Computed values

r²SCAN predicts that TaGa3 (I4/mmm, #139) ((001)-plane biaxial strain: +1.2%) (remark: doubtful) has an average Fermi velocity of 3.746 10⁵ m/s, an intraband plasma frequency ωp (isotropic average) of 2.383 eV, an intraband plasma frequency ωp (E ∥ ab) of 2.418 eV, a c-axis unscreened plasma energy of 2.312 eV, an orientationally averaged ρλ figure of merit of 45.46 10⁻¹⁶ Ω m² and an in-plane ρ0 × λ (⊥ c) of 49.91 10⁻¹⁶ Ω m².